We ran DFT-PBE on Mg$_{3}$ZnS$_{3}$Se in Pmm2 (-3% biaxial (001) strain at constant perpendicular cell length) and found that its electron band mass is 0.24 m_e. When Rb2AgInF6 in Fm-3m is calculated with DFT-PBEsol, the electron band mass is 0.45 m_e. Measurements on GaP (F-43m) find an electron mass of 0.25 m_e (n-type, cyclotron mass, B along [100], pulsed-field cyclotron resonance). When wurtzite gallium monophosphide in P6$_{3}$mc (+1.5% biaxial (0001) strain at constant perpendicular cell length) is calculated with DFT-r2SCAN, the electron band mass is 0.18 m_e. When the sodium silver gallium sulfide NaAgGa$_{2}$S$_{4}$ in C2/m (at 1 gigapascals) is calculated with DFT-PBEsol, the electron band mass is 0.41 m_e. When the barium calcium tin oxide BaCaSn$_{2}$O$_{6}$ in P4/mmm is calculated with DFT-r2SCAN, the electron band mass is 0.22 m_e. We ran DFT-r2SCAN on germanium(II) telluride in P6$_{3}$/mmc (in the unit cell of SnTe) and found that its electron band mass is 0.12 m_e. We ran mBJ on the lead zirconium tin oxide Pb$_{2}$ZrSnO$_{6}$ in P4/mmm and found that its electron band mass is 0.33 m_e. When TiSiC2 in P3m1 is calculated with DFT-PBEsol, the electron band mass is 0.75 m_e. When the strontium aluminum titanium oxide SrAl$_{2}$TiO$_{6}$ in P4/mmm (in the unit cell of SrAl$_{2}$ZrO$_{6}$) is calculated with TPSS, the electron band mass is 0.92 m_e. When CdB2I8 in P-3m1 is calculated with DFT (LDA), the electron band mass is 0.74 m_e. We ran DFT-r2SCAN on Ba4InNbO8 in C2/m (+1% biaxial strain in the (100) plane) (remark: doubtful) and found that its electron band mass is 2.01 m_e. When the yttrium scandium indium nitride YScIn$_{2}$N$_{4}$ in Fmmm is calculated with GLLB-SC, the electron band mass is 0.22 m_e. We ran DFT-PBEsol on the barium calcium titanium oxide BaCaTi$_{2}$O$_{6}$ in Fm$\bar{3}$m (-2.4% equibiaxial strain in (001)) and found that its electron band mass is 0.53 m_e. When the rubidium potassium niobium oxide RbKNb$_{2}$O$_{6}$ in P4/mmm (uniaxial strain ∥ [001]: +0.8%) is calculated with TPSS, the electron band mass is 0.39 m_e. When the yttrium scandium gallium nitride YScGaN$_{3}$ in Imm2 (at 5 gigapascals) is calculated with GLLB-SC, the electron band mass is 0.42 m_e. We ran DFT-PBEsol on Cd$_{3}$MgS$_{2}$Se$_{2}$ in Cmm2 and found that its electron band mass is 0.13 m_e. We ran DFT-PBE on an isolated sheet of tin zinc telluride SnZnTe$_{2}$ (remark: doubtful) and found that its electron band mass is 0.33 m_e. When Al$_{5}$P$_{2}$As$_{3}$ in R3m (-1% equibiaxial strain in (0001)) is calculated with PBE+D3(BJ), the electron band mass is 0.34 m_e. We ran vdW-DF-cx on the aluminum indium gallium nitride Al$_{4}$In$_{7}$GaN$_{12}$ in P3m1 and found that its electron band mass is 0.09 m_e. When orthorhombic Al$_4$GaInAs$_6$ in #21 is calculated with DFT (LDA), the electron band mass is 0.07 m_e. When K$_{3}$SbTe$_{4}$ in R3c is calculated with DFT-PBE, the electron band mass is 0.46 m_e. We ran DFT-PBE on NaNbO3 in R3c (-1.5% uniaxial strain along [0001]) (remark: doubtful) and found that its electron band mass is 0.97 m_e. We ran DFT-PBEsol on the indium gallium sulfide InGaS$_{3}$ in R3c and found that its electron band mass is 0.07 m_e. We ran DFT-PBEsol on the strontium zirconium tin oxide Sr$_{2}$ZrSnO$_{6}$ in Pmm2 (at 6 gigapascals) and found that its electron band mass is 0.33 m_e.